{"compound": "Li4Y3NpSe8", "space_group": "R-3m", "method": "r2SCAN", "computed band gap [eV]": 1.02}